First-principles data

When AgRhAl4Cu4 [P4/m] is calculated with LDA (remark: doubtful: the cell and its end members may not have kept one structure), the enthalpy of mixing ΔH_mix from the P4/m end members RhAl2Cu2 and AgAl2Cu2 is -92.83 meV/atom.